Calculated properties

| compound | case | functional | remark | result |
|---|---|---|---|---|
| a-Al2O3 (7.2 OH/nm²) | surface Al atom (bonded to 5 O, and to O of the adsorbate; 1.9 Å below the adsorbate-free surface's top heavy atom) beside intact adsorbed SiMe3(OMe), areal coverage of 0.90 per square nanometer | r2SCAN ΔSCF on r2SCAN+rVV10 geometries | its lab check passed, but had no case like this; one small patch, and a learned potential made the glass; the surface is metastable, as it has a lower form; its calibration, in a metal, may not carry over | Al 2p3/2 XPS binding energy referred to the vacuum level of the surface before adsorption and calibrated to a single measured peak 79.94 eV |
| pristine NiAl(110) | surface Al atom (bonded to 6 Ni and 4 Al, and to Cl of the adsorbate; 0.1 Å above the adsorbate-free surface's top heavy atom; one of 2 alike) beside intact adsorbed BCl3, areal coverage of 1.08 per square nanometer | RPBE ΔSCF on r2SCAN+rVV10 geometries | its lab check passed, but had no case like this; its calibration, in a metal, may not carry over | Al 2p3/2 BE (vs. EF, one-point calibration to experiment) 72.93 eV |